Calculated properties

Task: estimate the SevenNet-0+D3(BJ) (machine-learned potential) result for Hf2ZrS6 (hafnium zirconium sulfide) in R-3 (+2% biaxial strain in the (0001) plane, other dimensions held) (remark: without LO-TO splitting).
Answer: highest-frequency Γ mode without LO–TO splitting 328 cm⁻¹

Task: estimate the DFT (PBE) result for Al3As2Sb in Cm.
Answer: ρ_calc 3.797 g cm⁻³, mean nearest-neighbour (NN) spacing 2.517 Å, a-axis length 21.66 Å, lattice constant b 4.175 Å, unit-cell parameter c 7.230 Å and conventional unit cell angle β 109.4 deg

Task: estimate the PBE+U result for NiVBi2O8 (nickel vanadium bismuth oxide) in Imm2.
Answer: largest on-site spin moment 1.790 Bohr magnetons

Q: What does PBE+D3(BJ) give for InGa3TeSe3 in P3m1?
A: The G_VRH is 17.45 GPa, the isotropic Young's modulus in the Voigt–Reuss–Hill (VRH) scheme is 43.43 GPa, the C11 is 76.60 GPa, the C12 is 21.24 GPa and the C13 is 11.78 GPa.

Q: What does DFT (PBEsol) give for a two-dimensional (2D) nanosheet of TaSe2 (tantalum selenide) (-1% uniaxial strain in its plane, at right angles to a shortest lattice vector)?
A: The wavenumber of the lowest-lying optical phonon at the Brillouin zone centre (negative if imaginary) is 135.0 cm⁻¹.

Task: estimate the DFT-LDA result for intermetallic Ga2Pb in Fd-3m.
Answer: average volume per atom 21.3 A^3/atom

Task: estimate the DFT (PBEsol) result for InLi7O4 (indium lithium oxide) in Pmmm.
Answer: ρ_calc 2.839 g cm⁻³, mean nearest-neighbour (NN) spacing 1.899 Å, a-axis length 3.010 Å, lattice constant b 6.259 Å and mean distance d_avg of the 2 nearest atoms from the Li site 1.906 Å

Q: What does DFT (PBE) give for TiNiSi (titanium nickel silicide) in F-43m?
A: The C44 is 103.3 GPa, the isotropic Poisson ratio (VRH) is 0.254, the polycrystalline longitudinal elastic wave velocity vl is 7.423 km/s, the transverse elastic wave velocity in the polycrystal is 4.264 km/s and the ΘD (elastic) is 578.7 K.

Task: estimate the MACE-MPA-0 (machine-learned potential) result for CsRbIn2BrCl5 in Imm2.
Answer: average volume per atom 36.0 A^3/atom

Measurements on unstrained Y2O3 (Ia-3) find a band gap of 5.5 eV.
Task: estimate the PBE0@PBE result for A-type Y2O3 in P-3m1 (+2% biaxial strain in the (11-20) plane).
Answer: computed smallest valence-to-conduction band gap at the same k-point 6.854 eV

Task: estimate the DFT (PBE) result for ordered SnS0.25Se0.75 in Pm (remark: doubtful).
Answer: hole effective mass (harmonic mean over directions) 0.279 m0

Task: estimate the DFT-LDA result for ordered In0.75Ga0.25Te in I422 (remark: doubtful: it includes the strain energy of another functional's geometry).
Answer: ΔHf -0.16 eV atom⁻¹